DFT results

Formula & Case & Theory & Remark & A$_{iso}$(¹⁷⁷Hf) [MHz] & ¹⁷⁷Hf anisotropic hyperfine parameter b (A∥ = a + 2b) [MHz] \\
\hline
m-HfO$_2$ & copper interstitial defect (Cu$_{i}$), charge 0, spin 1/2, about C1 symmetry, nucleus: Hf with 7 O at 2.04 to 2.29 Å, 4.29 Å from the atom with the most spin & r²SCAN on HSE06 geometries & hardly checked against measurements for such a metal; this charge is never the stable one; the orbital term is left out, and may be large; the isotropic part lacks core polarization & 41.5 & 1.09 \\